TASK gives an iron-for-molybdenum substitution (Fe$_{\mathrm{Mo}}$) (next to 3 S and 3 Se) in MoSSe (P3m1) (1 in 12) (remark: doubtful: the moment doesn't fit the electron count, so bands are partly filled on this k-mesh) a net spin moment of the cell of 2.125 μB and a largest spin moment on one atom of 2.841 μB.
PBEsol gives a cobalt-for-nickel substitution (Co$_{\mathrm{Ni}}$) (12-fold site) in LaNi$_{6}$Cu$_{6}$ (C2/m) (1 in 12) (remark: doubtful) a net spin moment of the cell of 1.604 μB.
r2SCAN+D3(BJ) predicts that a silver-for-cadmium substitution (Ag$_{\mathrm{Cd}}$) (site 1 of 3) in ordered Cd$_{0.6}$Zn$_{0.4}$S$_{0.8}$Te$_{0.2}$ (C2) (1 in 9) (remark: doubtful) has a net spin moment of the cell of 0.500 μB and a largest spin moment on one atom of 0.104 μB.
PBEsol gives a neutral zinc vacancy defect (Vac$_{\mathrm{Zn}}$) (site 1 of 2) in ordered Cd$_{0.25}$Zn$_{0.75}$O (R$\bar{3}$m) (32-atom cell) a net spin moment of the cell of 1.973 μB and a largest spin moment on one atom of 0.151 μB.